When a Se atom (bonded to 2 H, and to 2 Mo of the surface) of intact adsorbed H2Se on clean Mo(110) surface (adsorption density 0.89 nm⁻²) is calculated with r2SCAN ΔSCF on r2SCAN+rVV10 geometries (remark: not checked against measurements; at best metastable, as a reacted form is lower), the E$_B$(Se 3d5/2) + Φ(adsorbate-free surface) − E$_B$(Se 3d5/2 of Se bonded to 2 H in gas-phase H$_2$Se) is -1.60 eV, the selenium 3d5/2 chemical shift (initial-state part, relative to selenium bonded to 2 H in H$_2$Se vapour, after adding the work function of the surface without adsorbates) is 2.18 eV and the final-state (FS) term of the Se 3d5/2 CLS (ref. Se bound to 2 H in H$_2$Se gas, adsorbate-free surface WF added) is -3.78 eV.
When a Se atom (bonded to 2 H, and to Hf of the surface) of intact adsorbed H2Se on hydroxylated monoclinic HfO2(-111), with 2.3 terminal OH and 2.3 bridging OH per nm² (coverage 0.76 per nm²) is calculated with HSE06 ΔSCF on r2SCAN+rVV10 geometries (remark: not checked against measurements; at best metastable, as a reacted form is lower), the Se 3d5/2 XPS peak shift in binding energy, referenced to Se with 2 bonded H neighbours in H$_2$Se vapour is -0.85 eV.
We ran PBEsol ΔSCF on r2SCAN+rVV10 geometries on a Se atom (in HSe; bonded to H, and to Zr of the surface; accepting 2 H bonds from O) of reacted H2Se (split into HSe (on Zr) and H (on O)) on hydroxylated (-111) face of monoclinic-phase ZrO$_2$ bearing 4.5 bridging OH groups per square nanometer (adsorption density 0.75 nm⁻²) (remark: not checked against measurements; other products may be lower) and found that its Se 3d5/2 XPS peak shift in binding energy, referenced to Se with 2 bonded H neighbours in H$_2$Se vapour is -3.54 eV.